Calculated properties

We ran r2SCAN on HSE06 geometries on a vacancy of Mg next to a vacancy of Mg in MgO [Fm-3m] (charge -2, spin 1, about D2h symmetry, nucleus: Mg with 6 O at 2.01 to 2.16 Å, 2.04 Å from the atom with the most spin, mean of 4 alike) and found that its CQ(²⁵Mg) is -2.56 MHz and its spin density integrated over the atom's Voronoi cell is 0.000 electrons.